When Hf$_\text{Ti}$ (12-fold site) in Ti$_4$Ga$_2$AlGe$_5$ (C2) (site fraction 1/16) is calculated with DFT-PBEsol, the D(E) averaged from about 0.4 eV below to about 0.4 eV above E$_F$ is 0.445 states/eV per atom.

We ran DFT-PBEsol on Sn$_\text{In}$ (11-fold site) in Cu$_2$In$_3$ (P-3m1) (site fraction 1/18) and found that its D(E) averaged from about 0.4 eV below to about 0.4 eV above E$_F$ is 0.344 states/eV per atom.

We ran DFT-HSE06 on copper germanide (Cu$_3$Ge) (P6$_3$/mmc) and found that its D(E) averaged from about 0.4 eV below to about 0.4 eV above E$_F$ is 0.213 states/eV per atom.

We ran r2SCAN+SOC on Ga$_\text{Hf}^{0}$ in Hf$_2$MoGa$_5$ (I4/mmm) (32-atom host supercell) and found that its D(E) averaged from about 0.4 eV below to about 0.4 eV above E$_F$ is 0.435 states/eV per atom.